Simulation summary

We ran r2SCAN on HSE06 geometries on a Cu–B defect pair (Cu_i–B_Si) in low quartz (O2Si) (charge +1, spin 1/2, about C1 symmetry, nucleus: Cu with 3 O at 1.84 to 2.00 Å and 1 B at 2.53 Å, part of the defect and with the most spin) and found that its net spin within the atom's Voronoi cell is 0.679 electrons.
We ran HSE06 on a substitutional Au dopant (Au_Si) in diamond cubic Si (Fd-3m, cubic) (charge +1, spin 1, about Cs symmetry, nucleus: Si with 4 Si at 2.34 to 2.36 Å, 3.88 Å from the atom with the most spin, mean of 2 alike) (remark: the ground state is unsure) and found that its net spin within the atom's Voronoi cell is 0.037 electrons, its PAW-sphere s spin population of the atom is 0.001 electrons, its PAW-sphere p spin population of the atom is 0.012 electrons and its integrated d spin density inside the atomic PAW sphere is 0.003 electrons.
When As on Si's site next to a vacancy of C in 4H-SiC (P63mc) (4H polytype, charge 0, spin 1/2, on the hexagonal site of Si and the quasi-cubic site of C, about Cs symmetry, nucleus: Si with 4 C at 1.88 to 1.90 Å, 3.06 Å from the atom with the most spin, mean of 2 alike) is calculated with PBEsol on HSE06 geometries, the net spin within the atom's Voronoi cell is 0.019 electrons.
We ran r2SCAN on HSE06 geometries on the Ta interstitial (Ta_i) in beta-N4Si3 (P63/m, hexagonal) (charge -2, spin 1/2, about C1 symmetry, nucleus: Si with 4 N at 1.71 to 1.75 Å, 3.46 Å from the atom with the most spin, mean of 2 alike) (remark: a lower, rearranged state exists) and found that its net spin within the atom's Voronoi cell is 0.003 electrons.
We ran DD-PBE0 on HSE06 geometries on F on O's site next to a vacancy of O in monoclinic HfO2 (P21/c) (charge 0, spin 1/2, on the O site with 4 Hf at a mean 2.20 Å and the O site with 3 Hf at a mean 2.08 Å, about C1 symmetry, nucleus: Hf with 7 O at 2.04 to 2.27 Å, 3.57 Å from the atom with the most spin) and found that its net spin within the atom's Voronoi cell is 0.007 electrons.